DFT results

r2SCAN gives SrZrNi₂ [#123] a density of states within about 0.2 eV of the Fermi energy of 0.635 states/eV per atom and a mean Fermi speed of 3.853 10⁵ m/s.

LDA gives 1T-titanium(IV) selenide [#164] (+1.2% [11̄00] uniaxial strain) a density of states within about 0.2 eV of the Fermi energy of 0.341 states/eV per atom, a mean Fermi speed of 4.336 10⁵ m/s, a strain energy of 0.869 meV per atom and a uniaxial stress σ (positive in tension) of 1.306 GPa.